Computed values

According to r²SCAN+D3(BJ)-ATM, a (010) slab of ordered Sn0.5Si0.5O2 (~10 Å thick ({110} of the parent tetragonal lattice), outermost O replaced by Se) has a work function of 5.34 eV.

At the PBE+rVV10L level, a (110) film of Co (about 8 Å thick) shows a work function of 4.46 eV.

At the LDA level, a (010) slab of TaWSi4 (~8 Å thick ({001} of the parent tetragonal lattice)) shows a work function of 4.37 eV.

At the PBE+D3(BJ) level, a two-dimensional (2D) nanosheet of SnZnSe2 (space group R3m) (number of layers: 4) (remark: doubtful) shows a work function of 6.08 eV.

At the LDA level, the (11-20) surface of GaAlSb2 (space group R3m) (6.5 Å film) shows a work function of 4.94 eV.

According to PBEsol, the BP(11-20) surface (space group R-3m) (4.8-Å-thick slab) has a work function of 5.46 eV.

At the rev-vdW-DF2 level, a sheet of BAs (space group P63/mmc) (4 layers) (remark: doubtful) shows a work function of 5.16 eV.

At the LDA level, the B2NP(11-20) surface (space group R3m) (10.1-Å-thick slab) shows a work function of 5.02 eV.

Experiment gives HfSi2 (Cmcm) a work function of 4.51 eV (298 K). According to r2SCAN, the ZrSi2-type HfSi2(1 1 0) surface (14.3-Å-thick slab) has a work function of 3.18 eV.

In the lab, TiSi2 (Fddd) shows a work function of 3.95 eV. At the r2SCAN level, the C49 TiSi2(1 0 0) surface (8.9-Å-thick slab) shows a work function of 4.57 eV.

At the r2SCAN level, the ordered Mg0.5Hg0.5S(1 1 0) surface (space group P4/mmm) (8.1-Å-thick slab) shows a work function of 4.99 eV.

At the PBEsol level, the GdN(0 0 1) surface (space group Fm-3m) (14.8-Å-thick slab) shows a work function of 2.85 eV.

According to PBEsol, the (001) surface of WMo2 (space group Fmmm) (20.0 Å film) has a work function of 4.63 eV.

According to optB88-vdW, a two-dimensional (2D) nanosheet of WReSe4 (space group Cm) (number of layers: 2) has a work function of 4.26 eV.

At the PBE level, the (100) surface of AuCu2Sn (space group Ama2) (6.5 Å film) shows a work function of 4.57 eV.

According to PBE, the PtIn2(1 1 1) surface (space group Fm-3m) (7.3-Å-thick slab) has a work function of 4.01 eV.